Computed values

According to HISS, a (010)-oriented surface of HfTi7N4 (space group Imm2) (film 6.9 angstroms in thickness) has a work function of 3.50 eV. According to GAM, a (101)-cut slab of Sc5Cu4Al (parent-cubic {510} orientation, with a thickness of about 13 Å) has a work function of 3.51 eV. At the r2SCAN level, a (101)-oriented surface of HfTi3Mn2 (space group P4/mmm) (film 8.6 angstroms in thickness) (remark: doubtful) shows a work function of 3.72 eV. At the BLYP level, the (001) surface of Ti5VGa6 (space group Immm) (17.5 Å film) shows a work function of 3.36 eV. At the HSE12 level, a (001)-cut slab of CuSn2 (~12 Å thick, outermost Sn replaced by In) shows a work function of 4.26 eV. According to r2SCAN, a freestanding sheet of ZrNbSe4 (space group P2/m) (2 monolayers) has a work function of 5.19 eV. At the r2SCAN+SOC level, a (100)-oriented surface of BaIrGe (space group P4/nmm) (film 8.4 angstroms in thickness) shows a work function of 2.64 eV. According to r2SCAN, the (100) surface of eta-AuSn4 (space group Ccce) (9.8 Å film) has a work function of 4.29 eV.